First-principles data

Mg4FeRh5 [P4/mmm], Pt substituting for Rh (site 2 of 3), 5% Pt by PBEsol (remark: doubtful) → density of states N(E) averaged over approximately EF ± 0.4 eV 0.642 states/eV per atom
Si3 Zr5 [No. 69], Hf_Zr (14-fold site), 1 in 20 by TM → density of states N(E) averaged over approximately EF ± 0.4 eV 0.960 states/eV per atom
Ag2 Au4 Cd3 [No. 12] by BEEF-vdW → density of states N(E) averaged over approximately EF ± 0.4 eV 0.323 states/eV per atom
Sr3HfV2O9 [P-3m1], Cr substituting for V, 1 in 4 by BLYP → density of states N(E) averaged over approximately EF ± 0.4 eV 0.230 states/eV per atom, spin polarization near the Fermi level 30.04 %, cell spin magnetic moment 4.737 μB, largest on-site spin moment 2.446 μB
Ge2 Hf1 Ta2 V1 [No. 107] by HSE06 → density of states N(E) averaged over approximately EF ± 0.4 eV 0.318 states/eV per atom
fluorite-type AuIn2, Hf_In, 12.5% Hf by OFR2 → density of states N(E) averaged over approximately EF ± 0.4 eV 0.407 states/eV per atom
aluminum diboride [No. 191], O_B, 1 in 36 by LDA → density of states N(E) averaged over approximately EF ± 0.4 eV 0.118 states/eV per atom
Sc2PTe2, Cl substituting for Te in a sheet, 7.14% Cl by r2SCAN → density of states N(E) averaged over approximately EF ± 0.4 eV 0.395 states/eV per atom